First-principles data

[ωB97X-D3(BJ)] gas-phase reaction RuO(NH₂)F₃ + NH₃ → RuO(NH₂)₂F₂ + HF: Ru-N bond length in the first product (bond formed by the reaction) = 1.85 Å, Mayer's bond order for the new ruthenium-nitrogen bond in the first-listed product = 1.13, Ru Hirshfeld charge (first product) = 0.87 e, length of the new hydrogen–fluorine bond in the second reaction product = 0.93 Å, second-product Mayer bond order for the newly created H–F bond = 0.97